With PBE0-D3(BJ), we obtain for the gas-phase reaction SbMe2(OEt) → SbMe2 + OEt a Sb-O bond length to the leaving ligand in the reactant of 1.980 angstrom, an overall Wiberg-Mayer bond order between the leaving ligand and the rest of the complex of 0.73, a relaxed force constant of the bond that breaks of 291 N/m, a Bader fragment charge of the leaving ligand before dissociation of -0.64 e and a vertical electronic dissociation energy (unrelaxed fragments) of 295 kJ mol⁻¹. With PBE0-D3(BJ), we obtain for the gas-phase reaction SbMe2(OiPr) → SbMe2 + OiPr a Sb-O bond length to the leaving ligand in the reactant of 1.979 angstrom, an overall Wiberg-Mayer bond order between the leaving ligand and the rest of the complex of 0.73, a relaxed force constant of the bond that breaks of 293 N/m, a Bader fragment charge of the leaving ligand before dissociation of -0.64 e and a vertical electronic dissociation energy (unrelaxed fragments) of 299 kJ mol⁻¹.